[r²SCAN+rVV10] triclinic Mn4Fe(OH)10F9·2H2O [P1, #1]: net magnetic moment = 0.1 μB per atom
[HSE06] MgBe3S4 [P63mc]: net magnetic moment = 0.0 μB per atom
[r²SCAN+rVV10] orthorhombic Li3AlTe3 [Cmc2_1, #36]: net magnetic moment = 0.0 μB per atom
[r2SCAN] Ca2MgSeS2 [P3m1]: net magnetic moment = 0.0 μB per atom
[r2SCAN] Sc8Si4S5 [C2/m]: net magnetic moment = 0.0 μB per atom
[r2SCAN] monoclinic NbP2 [C2/m, #12]: net magnetic moment = 0.0 μB per atom
[r2SCAN] trigonal Sc7Zr11HgB34Bi [P3m1, #156]: net magnetic moment = 0.0 μB per atom
[r2SCAN] monoclinic Ca4SnAs4 [Cc, #9]: net magnetic moment = 0.0 μB per atom
[r²SCAN+rVV10] PrC12Br2 [C2/m] (remark: 4f moments left out): net magnetic moment = 0.0 μB per atom
[B3LYP] hexagonal Nb9As4S8 [P-62m, #189]: net magnetic moment = 0.0 μB per atom
[HSEsol] triclinic RbAs3O6 [P-1, #2]: net magnetic moment = 0.0 μB per atom
[r2SCAN] triclinic NaCoTiO4 [P-1, #2]: net magnetic moment = 0.0 μB per atom